First-principles data

r2SCAN gives Gd<sub>5</sub>Sc<sub>3</sub>O<sub>12</sub> [R-3] a calculated band gap of 4.15 eV.
r2SCAN+rVV10 predicts that NH<sub>4</sub>Mo<sub>6</sub>S<sub>12</sub>·3NH<sub>3</sub> [Pc] has a calculated band gap of 0.00 eV.